HSE06 gives germanium replacing silicon in Ba3 Ga4 Si2 [C2/m] (on 1 of 6 sublattice sites) a DOS near E_F (about ±0.4 eV) of 0.347 states/eV per atom.